| Compound | Space group | System | Functional | Result |
|---|---|---|---|---|
| CrHfTe | P4/nmm | - | r²SCAN+rVV10 | formation enthalpy -0.11 eV per atom |
| Th2MnN3 | Immm, No. 71 | (0 0 1) surface | r²SCAN | γ_surf 1.48 J m-2 |
| Zr3O | Cmc21 | (190) surface | PBEsol | vacuum work function 3.09 eV |
| BiTlKF6 | P31c, No. 159 | - | r²SCAN | net magnetization 0.00 Bohr magnetons per atom |